Calculations on the initial uptake of tris(methylcyclopentadienyl)yttrium with no inhibitor on pristine W(110) compared to a-HfO$_2$ with a surface OH density of 6.7 per nm² (P$_{prec}$ = 10 Pa) with transition-state theory on optB88-vdW//r²SCAN+rVV10 (no better than guessing on published processes) (remark: r2SCAN+rVV10 missed its lab check on sticking probabilities; first steps on ideal surfaces, not a film's selectivity; one patch of a glass that a learned potential made; this approach missed its lab check on selectivity; uptake on W(110) may be too high) yield a base-10 logarithm of the uptake rate on W(110) relative to HfO$_2$ at 150 °C of 0.0, a base-10 logarithm of the uptake rate on W(110) relative to HfO$_2$ at 250 °C of 0.0 and a base-10 logarithm of the uptake rate on W(110) relative to HfO$_2$ at 350 °C of 0.0.